DFT results

Compound; Space group; Functional; λ at the reflectance dip [nm]; R_min at the reflectivity dip [%]
NbCo7; Fm-3m; r2SCAN; 530; 58
Y5Ir4Cu; P4/mmm; r2SCAN; 410; 32
CaY5Bi6; C2/m; r2SCAN+rVV10; 570; 34
LaHfNbIr2; I-4m2; r2SCAN; 420; 40
TeSe; I4/m; r2SCAN+rVV10; 700; 57
DyRhBi; P-62m; r2SCAN; 540; 42
Ti3AuO; Pm-3m; r2SCAN; 410; 34
LaAu4Ga2Al; R-3m; r2SCAN; 470; 58
Ba2Cu2Al; Immm; r2SCAN; 400; 41
Y6C2PTe3; C2/m; r2SCAN; 430; 30
Sc6Ge2AsTe3; C2/m; r2SCAN; 510; 36
TaNi4Au; F-43m; r2SCAN; 520; 51